Computed values

With DFT-r2SCAN, we obtain for an In atom (bonded to 6 O; 3.49 Å from the defect) at an O vacancy holding two H (charge 0; as two H on metals; the missing O was bonded to 1 In, 2 Ga and 1 Zn; nearest metals Ga at 2.0 Å, Ga at 2.2 Å, In at 2.3 Å, Zn at 2.8 Å and Ga at 3.4 Å) in amorphous In-Ga-Zn oxide (In:Ga:Zn = 2:3:1) (remark: not checked against measurements; a learned potential made the glass; with the core hole its sign may differ) an initial-state chemical shift of the In 1s binding energy from its mean in the defect-free film of -0.42 eV and an In 1s binding energy shift without final-state effects, relative to the same atom in the absence of the defect of -0.05 eV.
With DFT-r2SCAN, we obtain for an In atom (bonded to 6 O; 3.20 Å from the defect) at an O vacancy holding two H (charge +2; as one H on metal and a hydroxyl; the missing O was bonded to 2 In and 2 Ga; nearest metals Ga at 1.7 Å, In at 2.3 Å, In at 2.4 Å, Ga at 2.6 Å and In at 3.5 Å) in a-In–Ga–Zn–O with cation ratio In:Ga:Zn = 3:2:1 (remark: not checked against measurements; a learned potential made the glass; without the cell's charged background, about 0.2 eV higher per unit of positive charge; with the core hole its sign may differ) an initial-state chemical shift of the In 1s binding energy from its mean in the defect-free film of 0.08 eV and an In 1s binding energy shift without final-state effects, relative to the same atom in the absence of the defect of 0.11 eV.
Calculations on an In atom (with a share of the trapped electrons; neighbours O at 2.14, 2.15, 2.19 and 2.43 Å; nearest metal Zn at 2.61 Å; 1.64 Å from the defect) at an O vacancy (charge 0; the missing O was bonded to 1 In and 3 Zn; nearest metals Zn at 1.6 Å, In at 1.6 Å, Zn at 2.2 Å, Zn at 2.8 Å and In at 3.3 Å) in a-In-Zn-O (cation ratio In:Zn = 1:2) with DFT-r2SCAN (remark: not checked against measurements; a learned potential made the glass; it may ionize in a larger cell; with the core hole its sign may differ) yield an initial-state chemical shift of the In 1s binding energy from its mean in the defect-free film of 0.22 eV and an In 1s binding energy shift without final-state effects, relative to the same atom in the absence of the defect of -0.17 eV.
Calculations on an In atom (bonded to 4 O; 3.52 Å from the defect) at an O vacancy with one H 2.5 Å away (charge +1; as H on metal; the missing O was bonded to 3 Ga; the metals nearest to the vacant site are Ga at 1.8 Å, Ga at 2.2 Å, Ga at 2.3 Å, Zn at 2.8 Å and Ga at 3.1 Å) in a-In–Ga–Zn–O with cation ratio In:Ga:Zn = 1:4:1 with DFT-r2SCAN (remark: not checked against measurements; a learned potential made the glass; without the cell's charged background, about 0.2 eV higher per unit of positive charge; with the core hole its sign may differ) yield an initial-state chemical shift of the In 1s binding energy from its mean in the defect-free film of 0.29 eV and an In 1s binding energy shift without final-state effects, relative to the same atom in the absence of the defect of -0.12 eV.
Calculations on an In atom (bonded to 6 O and 1 H; to 6 O without the defect; 2.11 Å from the defect) at interstitial H (charge -1; as H on metal; nearest metals Zn at 1.7 Å, In at 2.1 Å, In at 2.2 Å, In at 3.0 Å and In at 3.0 Å) in a-In-Zn-O (cation ratio In:Zn = 2:1) with DFT-r2SCAN (remark: not checked against measurements; a learned potential made the glass; usually not the lowest form at this charge; without the cell's charged background, about 0.2 eV higher per unit of positive charge; with the core hole its sign may differ) yield an initial-state chemical shift of the In 1s binding energy from its mean in the defect-free film of 0.19 eV and an In 1s binding energy shift without final-state effects, relative to the same atom in the absence of the defect of 0.09 eV.
With DFT-r2SCAN, we obtain for an In atom (bonded to 5 O; 2.26 Å from the defect) at an O vacancy with one H 4.1 Å away (charge +1; as H on metal; the missing O was bonded to 4 In; the metals nearest to the vacant site are In at 2.2 Å, In at 2.3 Å, In at 2.5 Å, In at 2.7 Å and Zn at 2.9 Å) in a-In-Zn-O (cation ratio In:Zn = 5:1) (remark: not checked against measurements; a learned potential made the glass; without the cell's charged background, about 0.2 eV higher per unit of positive charge; with the core hole its sign may differ) an initial-state chemical shift of the In 1s binding energy from its mean in the defect-free film of 0.09 eV and an In 1s binding energy shift without final-state effects, relative to the same atom in the absence of the defect of -0.03 eV.
With DFT-r2SCAN, we obtain for an In atom (neighbours O at 2.11, 2.13, 2.15, 2.24, 2.25 and 2.39 Å; nearest metal In at 3.35 Å; 3.11 Å from the defect) at interstitial H (charge +1; as a hydroxyl; nearest metals Ga at 2.4 Å, In at 2.6 Å, Ga at 2.9 Å, In at 2.9 Å and In at 3.1 Å) in a-In-Ga-O (cation ratio In:Ga = 2:1) (remark: not checked against measurements; a learned potential made the glass; without the cell's charged background, about 0.2 eV higher per unit of positive charge; with the core hole its sign may differ) an initial-state chemical shift of the In 1s binding energy from its mean in the defect-free film of 0.39 eV and an In 1s binding energy shift without final-state effects, relative to the same atom in the absence of the defect of 0.46 eV.
With DFT-r2SCAN, we obtain for an In atom (bonded to 6 O; 2.79 Å from the defect) at interstitial H (charge +1; as a hydroxyl; nearest metals Ga at 2.3 Å, Ga at 2.5 Å, Ga at 2.6 Å, In at 2.8 Å and In at 2.9 Å) in a-In-Ga-O (cation ratio In:Ga = 1:2) (remark: not checked against measurements; a learned potential made the glass; without the cell's charged background, about 0.2 eV higher per unit of positive charge; with the core hole its sign may differ) an initial-state chemical shift of the In 1s binding energy from its mean in the defect-free film of 0.69 eV and an In 1s binding energy shift without final-state effects, relative to the same atom in the absence of the defect of 0.12 eV.
Calculations on an In atom (with a share of the trapped electrons; neighbours O at 2.03, 2.15, 2.21, 2.34 and 2.48 Å; nearest metal In at 2.91 Å; 2.78 Å from the defect) at interstitial H (charge -1; as a hydroxyl; nearest metals In at 2.4 Å, In at 2.6 Å, In at 2.8 Å, In at 2.8 Å and In at 3.5 Å) in a-In-Ga-O (cation ratio In:Ga = 3:1) with DFT-r2SCAN (remark: not checked against measurements; a learned potential made the glass; it may ionize in a larger cell; metals trap two of the electrons, and in HSE06 such forms are almost never as stable as charge +1; includes a lasting rearrangement of the glass; without the cell's charged background, about 0.2 eV higher per unit of positive charge; with the core hole its sign may differ) yield an initial-state chemical shift of the In 1s binding energy from its mean in the defect-free film of 0.30 eV and an In 1s binding energy shift without final-state effects, relative to the same atom in the absence of the defect of -0.02 eV.
Calculations on an In atom (bonded to 5 O; 3.89 Å from the defect) at interstitial H (charge +1; as a hydroxyl; nearest metals Ga at 2.3 Å, Ga at 2.4 Å, Ga at 2.7 Å, Ga at 2.8 Å and In at 2.9 Å) in a-In-Ga-O (cation ratio In:Ga = 1:1) with DFT-r2SCAN (remark: not checked against measurements; a learned potential made the glass; without the cell's charged background, about 0.2 eV higher per unit of positive charge; with the core hole its sign may differ) yield an initial-state chemical shift of the In 1s binding energy from its mean in the defect-free film of -0.33 eV and an In 1s binding energy shift without final-state effects, relative to the same atom in the absence of the defect of 0.09 eV.
Calculations on an In atom (bonded to 5 O; to 6 O without the defect; 2.41 Å from the defect) at an O vacancy holding one H (charge +1; as H on metal; the missing O was bonded to 3 In and 1 Zn; nearest metals In at 2.0 Å, Zn at 2.0 Å, In at 2.3 Å, In at 2.4 Å and Ga at 3.2 Å) in amorphous In-Ga-Zn oxide (In:Ga:Zn = 2:1:1) with DFT-r2SCAN (remark: not checked against measurements; a learned potential made the glass; without the cell's charged background, about 0.2 eV higher per unit of positive charge; with the core hole its sign may differ) yield an initial-state chemical shift of the In 1s binding energy from its mean in the defect-free film of 0.09 eV and an In 1s binding energy shift without final-state effects, relative to the same atom in the absence of the defect of 0.46 eV.
Calculations on an In atom (neighbours O at 2.19, 2.23, 2.23, 2.29 and 2.42 Å; H at 1.78 Å; nearest metal Zn at 2.94 Å; 1.78 Å from the defect) at an O vacancy holding one H (charge -1; as H on metal; the missing O was bonded to 4 In; nearest metals In at 1.7 Å, In at 1.9 Å, In at 2.6 Å, In at 2.6 Å and In at 4.0 Å) in a-In–Ga–Zn–O with cation ratio In:Ga:Zn = 10:1:1 with DFT-r2SCAN (remark: not checked against measurements; a learned potential made the glass; it may ionize in a larger cell; metals trap two of the electrons, and in HSE06 such forms are almost never as stable as charge +1; without the cell's charged background, about 0.2 eV higher per unit of positive charge; with the core hole its sign may differ) yield an initial-state chemical shift of the In 1s binding energy from its mean in the defect-free film of 0.18 eV and an In 1s binding energy shift without final-state effects, relative to the same atom in the absence of the defect of -0.57 eV.
With DFT-r2SCAN, we obtain for an In atom (bonded to 5 O; 3.56 Å from the defect) at interstitial H (charge -1; as H on metal; nearest metals Zn at 1.7 Å, In at 1.9 Å, Zn at 2.9 Å, Zn at 3.3 Å and Zn at 3.4 Å) in a-In-Zn-O (cation ratio In:Zn = 1:1) (remark: not checked against measurements; a learned potential made the glass; usually not the lowest form at this charge; includes a lasting rearrangement of the glass; without the cell's charged background, about 0.2 eV higher per unit of positive charge; with the core hole its sign may differ) an initial-state chemical shift of the In 1s binding energy from its mean in the defect-free film of -0.05 eV and an In 1s binding energy shift without final-state effects, relative to the same atom in the absence of the defect of 0.14 eV.
Calculations on an In atom (bonded to 6 O; to 5 O without the defect; 3.49 Å from the defect) at an O vacancy with one H 2.7 Å away (charge -1; as H on metal; the missing O was bonded to 1 In and 2 Zn; the metals nearest to the vacant site are Zn at 1.2 Å, Zn at 1.8 Å, In at 2.3 Å, Ga at 2.9 Å and Ga at 2.9 Å) in InGaZnO4 in the amorphous state with DFT-r2SCAN (remark: not checked against measurements; a learned potential made the glass; metals trap two of the electrons, and in HSE06 such forms are almost never as stable as charge +1; without the cell's charged background, about 0.2 eV higher per unit of positive charge; with the core hole its sign may differ) yield an initial-state chemical shift of the In 1s binding energy from its mean in the defect-free film of 0.05 eV and an In 1s binding energy shift without final-state effects, relative to the same atom in the absence of the defect of -0.02 eV.